At the DFT (PBE) level, ordered Cs0.5Rb0.5GeCl3 in Pm, no. 6 shows a me* of 1.24 m₀.
According to RPBE, Cd2Mg3ZnO6 in Cm, no. 8 has a me* of 0.24 m₀.
At the DFT-LDA level, ScCu2InO4 in C2/m shows a me* of 0.51 m₀.
At the PBE+D3(BJ) level, a two-dimensional crystal of ordered WSe1.75S0.25 in R3m, no. 160 (2-layer stack) shows a me* of 0.67 m₀.